Computed values

r2SCAN+D3(BJ)-ATM gives tetragonal SnHf$_3$O$_8$ [I-42m] (biaxial ε$_∥$ = +1.2%, (001) plane) a lowest optical phonon at the zone centre (negative if imaginary) of 47.38 cm⁻¹, a mean electronic relative permittivity of 4.698, a long-wavelength refractive index (mean over directions) of 2.167 and a birefringence (extraordinary less ordinary index) of -0.109.
DFT (r2SCAN) predicts that triclinic KBr$_3$ [P-1] has a lowest optical phonon at the zone centre (negative if imaginary) of 26.03 cm⁻¹.